Computed values

Compound, Symmetry, Functional, Width of hyperbolic range [eV], Mean interband ε2 from 800 to 2500 nm
Pt₇Zn₃, #12, r2SCAN meta-GGA, 0.00, 57
La₃Ag₂In₉, #71, r2SCAN meta-GGA, 0.00, 39
SrYGa3, Cmcm, r2SCAN meta-GGA, 0.00, 24
LaAg3Ga2, Cmmm, r2SCAN meta-GGA, 0.00, 29